Calculated properties

1. Ta3Sn (space group P4/mmm), neutral Ta-on-Sn antisite, 32-atom cell, Ta-rich: r²SCAN energy of formation 0.14 eV
2. CdCo2F6 (space group P-31m), (10-10) surface, 13.4 Å film: HSE E_vac − E_VBM 7.15 eV
3. Zn₂CuPd₆ (space group No. 69), neutral hydrogen in an interstitial position, vs. pure elements, 27 atoms/cell: r²SCAN energy of formation -0.15 eV
4. Mg₃Sr₄ (space group No. 65), indium incorporated on the magnesium sublattice, sublattice concentration 1/12: r²SCAN+rVV10 (remark: doubtful) substitution energy -0.84 eV
5. Mg4ZnGa (space group P4/mmm), (110) surface, 11.5 Å film: r²SCAN electron work function 3.88 eV
6. SnKFI₂ (space group No. 11): SevenNet-0+D3(BJ) (machine-learned potential) (remark: doubtful: it relaxed to a cell whose proportions differ from the given one's by over 8%; without LO-TO splitting) highest optical phonon frequency at Γ 350 cm⁻¹
7. B20 NiSi (space group P213), Ga substituting for Si, 6.25% Ga: r²SCAN mean density of states in a window of roughly ±0.4 eV centred on EF 0.309 states/eV per atom
8. Fe₂Cu₂Ba₃O₅Se₂ (space group No. 139), neutral selenium vacancy defect, periodic cell with 28 atoms: BEEF-vdW (remark: not the ground state) mean density of states in a window of roughly ±0.4 eV centred on EF 0.402 states/eV per atom, spin polarisation in the vicinity of the Fermi level -25.50 %, total spin magnetic moment of the cell 15.82 Bohr magnetons, largest on-site spin moment 3.417 Bohr magnetons